Simulation summary

Task: estimate the r2SCAN result for C3PTi4 (space group R-3m).
Answer: electrons per atom (filled shells, Ti 3d) 2.8, electrons per atom (filled shells, C 2p) 3.4, band centre from the Fermi level (filled shells, C 2p) -3.40 eV, electrons per atom (filled shells, P 3p) 3.8 and band centre from the Fermi level (filled shells, P 3p) -3.72 eV

Q: What does r2SCAN+rVV10 give for C9H3DyO6 (space group P4_322)?
A: The electrons per atom (filled shells, Dy 5d) is 1.2, the band centre from the valence band top (filled shells, Dy 5d) is -3.77 eV, the electrons per atom (filled shells, H 1s) is 0.7, the band centre from the valence band top (filled shells, H 1s) is -5.05 eV, the electrons per atom (filled shells, C 2p) is 2.5 and the band centre from the valence band top (filled shells, C 2p) is -4.43 eV.

Task: estimate the r2SCAN result for NiPtZnAl (space group F-43m).
Answer: electrons per atom (filled shells, Ni 3d) 9.0, band centre from the Fermi level (filled shells, Ni 3d) -1.85 eV, electrons per atom (filled shells, Pt 5d) 9.2, band centre from the Fermi level (filled shells, Pt 5d) -4.33 eV, electrons per atom (filled shells, Zn 3d) 10 and band centre from the Fermi level (filled shells, Zn 3d) -7.75 eV

Q: What does r2SCAN+rVV10 give for C12H13B2N (space group P-1)?
A: The electrons per atom (filled shells, N 2p) is 2.8 and the band centre from the valence band top (filled shells, N 2p) is -6.38 eV.

Task: estimate the r2SCAN+rVV10 result for C6H8BaN6O8 (space group P-1).
Answer: electrons per atom (filled shells, N 2p) 4.0, band centre from the valence band top (filled shells, N 2p) -4.76 eV, electrons per atom (filled shells, H 1s) 0.4 and band centre from the valence band top (filled shells, H 1s) -7.17 eV

Task: estimate the r2SCAN result for LaY2ScS4 (space group P2/m).
Answer: electrons per atom (filled shells, La 5d) 2.3, electrons per atom (filled shells, La 4f) 0.2, band centre from the Fermi level (filled shells, La 4f) -2.64 eV, electrons per atom (filled shells, Y 4d) 2.1, electrons per atom (filled shells, Sc 3d) 1.9 and band centre from the Fermi level (filled shells, Sc 3d) -2.96 eV

Task: estimate the r2SCAN result for AgAuPd2 (space group Imma).
Answer: electrons per atom (filled shells, Pd 4d) 9.4, band centre from the Fermi level (filled shells, Pd 4d) -2.06 eV, electrons per atom (filled shells, Ag 4d) 9.9, band centre from the Fermi level (filled shells, Ag 4d) -4.27 eV, electrons per atom (filled shells, Au 5d) 9.7 and band centre from the Fermi level (filled shells, Au 5d) -4.00 eV

Q: What does r2SCAN give for NaSbBr2F4 (space group P42/m)?
A: The electrons per atom (filled shells, Sb 5s) is 0.9, the band centre from the valence band top (filled shells, Sb 5s) is -8.78 eV, the electrons per atom (filled shells, Sb 5p) is 1.1, the band centre from the valence band top (filled shells, Sb 5p) is -4.74 eV, the electrons per atom (filled shells, Br 4p) is 5.3 and the band centre from the valence band top (filled shells, Br 4p) is -0.88 eV.

Q: What does r2SCAN give for Sr2Au3Zn4Sn (space group P-4m2)?
A: The electrons per atom (filled shells, Au 5d) is 9.8, the band centre from the Fermi level (filled shells, Au 5d) is -4.88 eV, the electrons per atom (filled shells, Zn 3d) is 10, the band centre from the Fermi level (filled shells, Zn 3d) is -7.57 eV, the electrons per atom (filled shells, Sn 5s) is 1.7 and the band centre from the Fermi level (filled shells, Sn 5s) is -7.47 eV.

Task: estimate the r2SCAN+rVV10 result for Bi2Sb3Sc6Te (space group C2/m).
Answer: electrons per atom (filled shells, Sc 3d) 1.8, band centre from the Fermi level (filled shells, Sc 3d) -2.55 eV, electrons per atom (filled shells, Bi 6s) 1.7, band centre from the Fermi level (filled shells, Bi 6s) -11.29 eV, electrons per atom (filled shells, Bi 6p) 4.0 and band centre from the Fermi level (filled shells, Bi 6p) -2.69 eV

Task: estimate the r2SCAN result for double perovskite Ba2DyO6Sb.
Answer: electrons per atom (filled shells, Ba 5p) 5.9, band centre from the valence band top (filled shells, Ba 5p) -10.65 eV, electrons per atom (filled shells, Dy 5d) 1.4, band centre from the valence band top (filled shells, Dy 5d) -2.48 eV, electrons per atom (filled shells, Sb 5s) 0.7 and band centre from the valence band top (filled shells, Sb 5s) -7.23 eV

Task: estimate the r2SCAN+U result for Mg14NiO16Zn (space group Pmmm).
Answer: electrons per atom (filled shells, Zn 3d) 9.9, band centre from the valence band top (filled shells, Zn 3d) -4.85 eV, electrons per atom (filled shells, Ni 3d) 8.2, band centre from the valence band top (filled shells, Ni 3d) -2.80 eV, electrons per atom (filled shells, O 2p) 5.5 and band centre from the valence band top (filled shells, O 2p) -2.72 eV

Task: estimate the r2SCAN+rVV10 result for Ba2AlSbTe5 (space group Cmc21).
Answer: electrons per atom (filled shells, Te 5s) 1.8, band centre from the valence band top (filled shells, Te 5s) -10.52 eV, electrons per atom (filled shells, Te 5p) 4.8 and band centre from the valence band top (filled shells, Te 5p) -1.93 eV

Q: What does r2SCAN give for CuScZn (space group P-6m2)?
A: The electrons per atom (filled shells, Sc 3d) is 2.1, the band centre from the Fermi level (filled shells, Sc 3d) is -1.79 eV, the electrons per atom (filled shells, Cu 3d) is 9.7, the band centre from the Fermi level (filled shells, Cu 3d) is -3.14 eV, the electrons per atom (filled shells, Zn 3d) is 9.9 and the band centre from the Fermi level (filled shells, Zn 3d) is -7.26 eV.

Q: What does r2SCAN give for BaNi6P2 (space group P4/mmm)?
A: The electrons per atom (filled shells, Ba 5p) is 6.0, the band centre from the Fermi level (filled shells, Ba 5p) is -13.79 eV, the electrons per atom (filled shells, Ni 3d) is 8.9, the band centre from the Fermi level (filled shells, Ni 3d) is -2.03 eV, the electrons per atom (filled shells, P 3p) is 4.1 and the band centre from the Fermi level (filled shells, P 3p) is -4.22 eV.

Q: What does r2SCAN give for cesium hexafluoroscandate (space group P4/mnc)?
A: The electrons per atom (filled shells, Cs 5p) is 5.9, the band centre from the valence band top (filled shells, Cs 5p) is -4.68 eV, the electrons per atom (filled shells, Sc 3d) is 1.0, the band centre from the valence band top (filled shells, Sc 3d) is -1.41 eV, the electrons per atom (filled shells, F 2p) is 5.7 and the band centre from the valence band top (filled shells, F 2p) is -0.79 eV.